Simulation summary

Formula & Case & Method & Remark & Calculated Δ(E$_{C}$ − E$_{V}$) on doping for the host-like band edges [eV] \\
\hline
tin-doped P6₃mc GaN with 2.08% substitution on the gallium sublattice (9.2×10²⁰ dopant atoms/cm³) & periodic dopants in charge state q = 0, undoped lattice parameters from r2SCAN, w/o SOC & r2SCAN & the same calculation in HSE06 missed its lab check & -0.096 \\
P63mc phase of ZnO incorporating 1.2×10²¹ Br atoms per cm³ in place of 2.78% of its O atoms & periodic dopants in charge state q = 0, undoped lattice parameters from r2SCAN, w/o SOC & TASK on r2SCAN geometries & the same calculation in HSE06 missed its lab check & -0.047 \\
silicon-doped P6₃mc GaN with 1.39% substitution on the gallium sublattice (6.1×10²⁰ dopant atoms/cm³) & periodic dopants in charge state q = 0, undoped lattice parameters from r2SCAN, w/o SOC & LAK on r2SCAN geometries & the same calculation in HSE06 missed its lab check & -0.004 \\
Bi-doped Ge (Fd-3m, 6.8×10²⁰ cm⁻³, 1.56 at.% substitutional Bi) & periodic arrangement of neutral dopant atoms, undoped bulk r2SCAN cell dimensions, without spin-orbit coupling, E$_{CBM}$ evaluated at L & HSE06 on r2SCAN geometries & this method missed its lab check; the band edge that is followed isn't the host's outermost in this method & -0.059 \\
Si-doped Ge (Fd-3m, 3.4×10²⁰ cm⁻³, 0.781 at.% substitutional Si) & periodic arrangement of neutral dopant atoms, undoped bulk r2SCAN cell dimensions, without spin-orbit coupling, E$_{CBM}$ evaluated at L & LAK on r2SCAN geometries & the same calculation in HSE06 missed its lab check & 0.006 \\
P-doped Ge (Fd-3m, 3.4×10²⁰ cm⁻³, 0.781 at.% substitutional P) & periodic arrangement of neutral dopant atoms, undoped bulk r2SCAN cell dimensions, without spin-orbit coupling, E$_{CBM}$ evaluated at L & HSE06 on r2SCAN geometries & this method missed its lab check; the band edge that is followed isn't the host's outermost in this method & -0.037 \\
GaAs (F-43m) at a substitutional Zn doping level of 6.9×10²⁰ cm⁻³ (Ga-site dopant fraction x = 3.12%) & periodic dopants in charge state q = 0, undoped lattice parameters from r2SCAN, w/o SOC & LAK on r2SCAN geometries & the same calculation in HSE06 missed its lab check & -0.028 \\
Si (Fd-3m) with Sb on 1.85% of the Si sites (9.2×10²⁰ cm⁻³) & periodic array of neutral dopants, at the undoped r2SCAN lattice, no spin-orbit coupling & HSE06 on r2SCAN geometries & this method missed its lab check & -0.042 \\
hafnium-doped P6₃mc ZnO with 1.39% substitution on the zinc sublattice (5.9×10²⁰ dopant atoms/cm³) & periodic dopants in charge state q = 0, undoped lattice parameters from r2SCAN, w/o SOC & r2SCAN & the same calculation in HSE06 missed its lab check & -0.028 \\
niobium-doped In$_{2}$O$_{3}$ (Ia-3) containing 9.5×10²⁰ cm⁻³ of substitutional Nb_In (3.12% of that sublattice) & neutral impurity under periodic boundary conditions, site surrounded by 6 O, site-symmetry group 2, cell held at the undoped r2SCAN lattice, without spin-orbit coupling & HSE06 on r2SCAN geometries & this method missed its lab check; another form is close in energy, and other methods may prefer it; its carriers just fill a band of the ordered array, and might be free in a random alloy & -0.095 \\
InP (F-43m) at a substitutional Si doping level of 7.3×10²⁰ cm⁻³ (In-site dopant fraction x = 3.7%) & regular array of uncharged dopant atoms, r2SCAN+rVV10-optimized cell of the undoped host, spin-orbit effects omitted & HSE06 on r2SCAN geometries & this method missed its lab check & -0.201 \\
P63mc phase of ZnO incorporating 1.2×10²¹ Mg atoms per cm³ in place of 2.78% of its Zn atoms & periodic dopants in charge state q = 0, undoped lattice parameters from r2SCAN, w/o SOC & r2SCAN & the same calculation in HSE06 missed its lab check & 0.065 \\